{"formula": "CdBr₂/HfSeS bilayer", "xc": "HSE06 with r2SCAN's spin-orbit shift", "calculated lower sheet's gap [eV]": 1.41, "calculated upper sheet's gap [eV]": 4.38}
{"formula": "orthorhombic Bi₂S₃(100)/orthorhombic Bi₂GeO₅(110) interface", "xc": "r2SCAN+rVV10 with HSE06 band edges", "valence offset (film less substrate) [eV]": 1.01, "conduction offset (film less substrate) [eV]": -0.893}
{"formula": "Ce(001) coating on ZrO2-ended BaZrO₃(001)", "xc": "r2SCAN+rVV10 with HSE06 band edges", "electron barrier [eV]": 0.371}
{"formula": "β-Ta₂N(101̄0)/orthorhombic GeAsSe(001) Schottky contact", "xc": "r2SCAN+rVV10 with HSE06 band edges", "remark": "this method failed a lab check: a barrier's change between two metals on one substrate", "electron barrier [eV]": 1.18, "hole barrier [eV]": 1.10}
{"formula": "cubic AlP(110)/cubic CdSe(110) interface", "xc": "r2SCAN+rVV10 with HSE06 band edges", "valence offset (film less substrate) [eV]": 0.0998, "conduction offset (film less substrate) [eV]": 0.975}
{"formula": "orthorhombic HfGeTe₄(010) covered by tetragonal Rb₂HgO₂(001)", "xc": "r2SCAN+rVV10", "work of separation [J/m²]": 0.149, "shortest distance across [Å]": 3.47, "interface dipole [eV]": -1.27}
{"formula": "Pmc21 AlInN2(100) [wurtzite (11-20)] on R-3m B6P(01-12)", "xc": "r2SCAN+rVV10 with HSE06 band edges", "valence offset (film less substrate) [eV]": -0.904, "conduction offset (film less substrate) [eV]": -1.59}
{"formula": "defect chalcopyrite ZnAl₂Se₄(100)/tetragonal K₂HgO₂(001) interface", "xc": "r2SCAN+rVV10 with HSE06 band edges", "valence offset (film less substrate) [eV]": -2.47, "conduction offset (film less substrate) [eV]": -2.53}
{"formula": "orthorhombic CaB₂O₄(101) covered by cubic CoSi(100)", "xc": "r2SCAN+rVV10", "shortest distance across [Å]": 1.77, "interface dipole [eV]": 1.06}
{"formula": "trigonal ThCu₂P₂(0001) covered by orthorhombic SnS(100)", "xc": "r2SCAN+rVV10", "work of separation [J/m²]": 0.676, "shortest distance across [Å]": 2.45, "interface dipole [eV]": -0.577}
{"formula": "P-6m2 MoP(10-11) on R-3c Al2O3(0001)", "xc": "r2SCAN+rVV10 with HSE06 band edges", "remark": "this method failed a lab check: a barrier's change between two metals on one substrate", "electron barrier [eV]": 4.67, "hole barrier [eV]": 3.53}
{"formula": "chalcopyrite CaGeN₂(101) covered by cubic PrH₂(111), coincidence cell 2", "xc": "r2SCAN+rVV10", "shortest distance across [Å]": 2.17, "interface dipole [eV]": 0.734}